Calculated properties

nitrogen substituting for oxygen in amorphous indium gallium zinc oxide (In:Ga:Zn = 10:1:1), at an O site originally bonded to Ga at 1.87 Å, In at 2.19 Å, In at 2.31 Å | r2SCAN meta-GGA (remark: a learned potential made the glass; not checked against measurements, and a related check on crystals missed; a single hole may be bound too weakly; one site in one model) | trap depth Ec − Et (0/+) 0.80 eV | trap level Et − Ev (0/+) 0.23 eV
sp²-hybridized amorphous BN, reaction B-N + NH3 → B-NH2 + H-N of one molecule with one B-N bond, at one 1.47 Å bond picked as typical, with the attacked B bonded to 3 N, and the leaving N to 3 B at angles of 110° and 122° to the bond | transition-state theory on r²SCAN+rVV10 (remark: not checked against measurements; the glass is a bond-switching model; other bonds change too; may be several orders of magnitude too high; the attacked bond doesn't fully break; no tunnelling or back reaction) | base-10 logarithm of the per-bond reaction rate in s⁻¹ under equilibrium with the gas phase (p = 1 bar, T = 25 °C) -22.3
isolated system of one neutral hydrogen atom and one neutral zirconium atom, lowest electronic state found, positive if the Zr end is positive | scalar-relativistic r²SCAN | electric dipole moment μ(r = 0.6 Å) 0.47 D | electric dipole moment μ(r = 0.7 Å) 0.68 D | electric dipole moment μ(r = 0.8 Å) 0.82 D | electric dipole moment μ(r = 0.9 Å) 0.92 D | electric dipole moment μ(r = 1 Å) 0.98 D | electric dipole moment μ(r = 1.1 Å) 1.01 D
amorphous In-Ga-Zn-O (In:Ga:Zn = 1:1:4), In atom (neighbours O at 2.01, 2.08, 2.10 and 2.24 Å; nearest metal Zn at 3.12 Å; 2.66 Å from the defect) at an O vacancy (charge +2; the missing O was bonded to 1 In, 1 Ga and 2 Zn; nearest metals Ga at 2.0 Å, Zn at 2.1 Å, Zn at 2.6 Å, In at 2.7 Å and Zn at 3.2 Å) | r²SCAN ΔSCF (remark: not checked against measurements; a learned potential made the glass; includes a lasting rearrangement of the glass; without the cell's charged background, about 0.2 eV higher per unit of positive charge) | In 3d chemical shift in binding energy, referenced to the average of all In sites in the defect-free film 0.39 eV
N_O in amorphous In-Ga oxide (In:Ga = 2:1), at an O site originally bonded to Ga at 1.81 Å, In at 2.14 Å, In at 2.28 Å | HSE06 (relaxed in HSE06) (remark: a learned potential made the glass; not checked against measurements, and a related check on crystals missed; one site in one model) | defect correlation energy U_eff 0.63 eV
bare W(110) vs. amorphous Si3N4, NH2 and NH densities 4.3 and 4.3 nm⁻², initial uptake of HfI4 after the inhibitor (dimethylamino)trimethylsilane (100 Pa; a full layer wherever it stays), precursor at 10 Pa | transition-state theory on r²SCAN+rVV10 (no better than guessing on published processes) (remark: this method missed its lab check on sticking probabilities; first steps on ideal surfaces, not a film's selectivity; one patch of a glass that a learned potential made; the slab has a lower form; this approach missed its lab check on selectivity; uptake on Si3N4 may be too high; uptake on W(110) is rough) | log10 of the ratio of the uptake rate on W(110) to that on Si3N4 at 150 °C -2.2 | log10 of the ratio of the uptake rate on W(110) to that on Si3N4 at 250 °C -2.7 | log10 of the ratio of the uptake rate on W(110) to that on Si3N4 at 350 °C -3.0
free-standing α-Ga2O3(11-20) slab (corundum, R-3c) with 6 cation layers, indexed on a 5.0 × 5.0 × 13.4 Å cell, bare | r²SCAN+rVV10 (remark: not checked against measurements; the k-mesh can miss a band edge) | electron affinity from the bulk CBM, averaged over both surfaces 4.87 eV
amorphous In-Ga-Zn-O (In:Ga:Zn = 4:2:3), O atom (bonded to 3 In; 3.95 Å from the defect) at an O vacancy holding two H (charge +2; as one H on metal and a hydroxyl; the missing O was bonded to 4 In; nearest metals In at 2.1 Å, In at 2.3 Å, In at 2.6 Å, In at 2.6 Å and In at 3.3 Å) | LAK on r²SCAN geometries (remark: such values missed their lab check; a learned potential made the glass) | ¹⁷O NMR quadrupolar coupling parameter C_Q 2.47 MHz